First-principles data

a mean-field microkinetic model on optB88-vdW//rev-vdW-DF2 (worse than guessing on published processes) gives thermal ALD of TiSi₂ with TiI₄ precursor followed by SiH₂I₂ co-reactant on TiSi₂(021) (C49 phase, Si termination, a < c < b) (doses: 10 Pa for 2 s then 100 Pa for 10 s, with 5 s purges) (remark: this model missed its lab check; no growth of TiSi2; that may be false, as this functional puts deposition too far uphill) a net Si deposition per ALD cycle at 100 °C of 0.00 atoms/nm², a net Ti deposition per ALD cycle at 100 °C of 0.00 atoms/nm², a net Si deposition per ALD cycle at 200 °C of 0.00 atoms/nm², a net Ti deposition per ALD cycle at 200 °C of 0.00 atoms/nm², a net Si deposition per ALD cycle at 300 °C of 0.00 atoms/nm² and a net Ti deposition per ALD cycle at 300 °C of 0.00 atoms/nm².

a mean-field microkinetic model on rev-vdW-DF2 (worse than guessing on published processes) predicts that thermal atomic layer deposition of TaSi₂ from TaBr₅, followed by Si₂Cl₆ and then H₂, on the Si-terminated TaSi₂(101̄2) surface (doses: 10 Pa for 2 s then 100 Pa for 10 s then 100 Pa for 10 s, with 5 s purges) (remark: this model missed its lab check; some by-products' volatility is assumed; no growth of TaSi2; that may be false, as this functional puts deposition too far uphill) has a net Si deposition per ALD cycle at 300 °C of -0.048 atoms/nm² and a net Ta deposition per ALD cycle at 300 °C of -0.024 atoms/nm².

a mean-field microkinetic model on r2SCAN+rVV10//rev-vdW-DF2 (worse than guessing on published processes) gives thermal AB-cycle ALD of WSi₂ (A = W(CH₃)₆, B = SiH₃CH₃) on Si-terminated tetragonal WSi₂(112) (doses: 10 Pa for 2 s then 100 Pa for 10 s, with 5 s purges) (remark: this model missed its lab check; growth from the precursor alone may be false; the model has no sink for the precursor's carbon, so any that stays limits growth; saturation is unsure, as dense layers rebuild the surface; self-limited growth, with solid C favoured; the precursor alone deposits more if its residues can form a compound; growth that counts as self-limited may still rise with the dose) a net Si deposition per ALD cycle at 300 °C of 3.8 atoms/nm², a net W deposition per ALD cycle at 300 °C of 1.9 atoms/nm², a net Si deposition per ALD cycle at 400 °C of 11 atoms/nm² and a net W deposition per ALD cycle at 400 °C of 5.5 atoms/nm².